Simulation summary

EAM (force field) run on CuAl5 (space group P-3m1) finished: frequency of the lowest Γ-point optical mode (negative values denote imaginary frequencies) = 25.88 cm⁻¹
rev-vdW-DF2 run on beta-tin monoselenide, +1.6% equibiaxial strain in (010), other strain components zero finished: frequency of the lowest Γ-point optical mode (negative values denote imaginary frequencies) = -59.11 cm⁻¹
MACE-MPA-0 (machine-learned potential) run on SrGeTi2O6 (space group P4mm) (remark: doubtful: it relaxed to a cell whose proportions differ from the given one's by over 8%) finished: frequency of the lowest Γ-point optical mode (negative values denote imaginary frequencies) = 108.1 cm⁻¹
SevenNet-0 (machine-learned potential) run on hexagonal AgNiZn (space group P-62m, hexagonal) finished: frequency of the lowest Γ-point optical mode (negative values denote imaginary frequencies) = 73.08 cm⁻¹
PET-OMat-S (machine-learned potential) run on delta-TiCu (space group P4/mmm, tetragonal), +3.6% uniaxial strain parallel to [100] finished: frequency of the lowest Γ-point optical mode (negative values denote imaginary frequencies) = 191.5 cm⁻¹
PBE run on orthorhombic SiGe (space group Imm2, orthorhombic) finished: frequency of the lowest Γ-point optical mode (negative values denote imaginary frequencies) = 98.96 cm⁻¹
PBEsol run on 2H-aluminium phosphide finished: frequency of the lowest Γ-point optical mode (negative values denote imaginary frequencies) = 99.15 cm⁻¹, orientationally averaged electronic relative permittivity ε_r,∞ = 8.420; vs experimental value: AlP (zinc-blende, F-43m): electronic permittivity = 7.5
PBE run on LiTaO3 (space group P4/mbm) finished: frequency of the lowest Γ-point optical mode (negative values denote imaginary frequencies) = -208.3 cm⁻¹, orientationally averaged electronic relative permittivity ε_r,∞ = 5.401, zero-frequency electronic refractive index (directional average) = 2.324, birefringence n_∥ − n_⊥ relative to the optic axis = 0.000; vs experimental value: LiTaO3 (R3c): electronic permittivity = 4.5 (single crystal, in the basal plane, 300 K, infrared reflectivity fit), refractive index = 2.176 (single crystal, n0), size of the birefringence = 0.006 (single crystal, at 589 nm)
PBEsol run on orthorhombic CuInSSe (space group Pmm2, orthorhombic), -0.75% uniaxial strain parallel to [100] finished: frequency of the lowest Γ-point optical mode (negative values denote imaginary frequencies) = 53.12 cm⁻¹
MACE-MPA-0 (machine-learned potential) run on VS2, sheet finished: frequency of the lowest Γ-point optical mode (negative values denote imaginary frequencies) = 183.4 cm⁻¹
PBE run on orthorhombic MoAg (space group Cmmm, orthorhombic), biaxial ε_∥ = +2%, (100) plane finished: frequency of the lowest Γ-point optical mode (negative values denote imaginary frequencies) = 62.65 cm⁻¹
PBE run on AlIn2GaO6 (space group R3) finished: frequency of the lowest Γ-point optical mode (negative values denote imaginary frequencies) = 130.9 cm⁻¹